1. CaHfIrZn (space group F-43m), neutral Ca-on-Zn antisite, 32-atom cell: LDA density of states N(E) averaged over approximately E_F ± 0.4 eV 0.587 states/eV per atom
2. Zr3Sn (space group Fm-3m), neutral Zr-on-Sn antisite, 32-atom cell: r²SCAN+SOC density of states N(E) averaged over approximately E_F ± 0.4 eV 1.186 states/eV per atom
3. Sr3Hg2 (space group No. 127), V_{Sr}^{0} (4-fold site), calculated in a cell of 30 atoms: r2SCAN density of states N(E) averaged over approximately E_F ± 0.4 eV 0.801 states/eV per atom
4. Cd3Ag3Sn2 (space group No. 25): PBE density of states N(E) averaged over approximately E_F ± 0.4 eV 0.337 states/eV per atom
5. TaS2, S_{Ta}^{0} in a sheet, calculated in a cell of 36 atoms: PBEsol density of states N(E) averaged over approximately E_F ± 0.4 eV 0.391 states/eV per atom
6. fluorite-type Al2Cu, Zn_{Al}, on 1 of 16 sublattice sites: SCAN density of states N(E) averaged over approximately E_F ± 0.4 eV 0.265 states/eV per atom
7. Heusler LiAg2In (space group No. 225): r2SCAN (remark: doubtful) density of states N(E) averaged over approximately E_F ± 0.4 eV 0.287 states/eV per atom
8. Co9S8 (space group No. 139), Cu_{Co} (6-fold site), on 1 of 18 sublattice sites: PBEsol density of states N(E) averaged over approximately E_F ± 0.4 eV 0.493 states/eV per atom
9. TaNbN2 (space group No. 187), F_{N} (next to 6 Nb), 25% F doping: r²SCAN+SOC density of states N(E) averaged over approximately E_F ± 0.4 eV 0.338 states/eV per atom
10. Hf3ZrGa2 (space group No. 42): PBEsol density of states N(E) averaged over approximately E_F ± 0.4 eV 0.929 states/eV per atom, energy of mixing ΔE_mix (reference states: Zr2Ga and Hf2Ga, both in space group I4/mcm) 1.215 meV atom⁻¹
11. ThGa2 (space group No. 191), Ta_{Th}, on 1 of 8 sublattice sites: r2SCAN (remark: doubtful) density of states N(E) averaged over approximately E_F ± 0.4 eV 0.362 states/eV per atom
12. Ti3Co2Si3 (space group No. 63): PBEsol density of states N(E) averaged over approximately E_F ± 0.4 eV 0.801 states/eV per atom
13. WP (space group No. 187), P_{i}^{0}, calculated in a cell of 36 atoms: PBE density of states N(E) averaged over approximately E_F ± 0.4 eV 0.407 states/eV per atom
14. In3Ga2AlAs3N3 (space group No. 156): PBEsol density of states N(E) averaged over approximately E_F ± 0.4 eV 0.131 states/eV per atom, energy of mixing ΔE_mix (reference states: In3Ga2AlAs6 and In3Ga2AlN6, both in space group P3m1) 232.5 meV atom⁻¹
15. AuCu3 (space group P-6m2), Pt substituting for Au, 25% Pt: PBEsol (remark: doubtful) density of states N(E) averaged over approximately E_F ± 0.4 eV 0.330 states/eV per atom
16. Mn3Co3AsP2 (space group P-62m): LDA density of states N(E) averaged over approximately E_F ± 0.4 eV 0.735 states/eV per atom, spin polarization P close to the Fermi level -25.38 %, max. atomic spin moment m_s 2.660 μB
17. Fe6Co3PdNi2 (space group No. 65): PBEsol density of states N(E) averaged over approximately E_F ± 0.4 eV 1.034 states/eV per atom, spin polarization P close to the Fermi level -35.45 %, max. atomic spin moment m_s 2.618 μB
18. LaIr2 (space group Fd-3m): r2SCAN density of states N(E) averaged over approximately E_F ± 0.4 eV 0.657 states/eV per atom
19. Si2CGe (space group No. 186), P_{C}, on 1 of 8 sublattice sites: PBE+D3 density of states N(E) averaged over approximately E_F ± 0.4 eV 0.185 states/eV per atom
20. Hf3VN4 (space group Cmmm), C substituting for N (next to 5 Hf and 1 V), 1 in 16: PBEsol density of states N(E) averaged over approximately E_F ± 0.4 eV 0.366 states/eV per atom, spin polarization P close to the Fermi level 4.59 %, net spin magnetisation per cell 4.283 μB, max. atomic spin moment m_s 1.065 μB
21. RuCoAl2 (space group R-3m), Pd substituting for Co, 1 in 8: r2SCAN density of states N(E) averaged over approximately E_F ± 0.4 eV 0.417 states/eV per atom
22. Mn2NiAuSb2 (space group No. 160): PBEsol density of states N(E) averaged over approximately E_F ± 0.4 eV 0.318 states/eV per atom, spin polarization P close to the Fermi level 14.07 %, max. atomic spin moment m_s 3.866 μB
23. Nb3Mo3Al2C4 (space group No. 164): PBE density of states N(E) averaged over approximately E_F ± 0.4 eV 0.492 states/eV per atom
24. W2B (space group No. 140), Re_{W}, biaxial ε_∥ = -2% on (001), 6.25% Re: PBEsol density of states N(E) averaged over approximately E_F ± 0.4 eV 0.557 states/eV per atom